alpha-magnesium sesquicarbide / GW (G0W0@r²SCAN) / calculated band gap 3.12 eV
Tl2AcMnO6 in P1 / HSE06 / calculated band gap 1.59 eV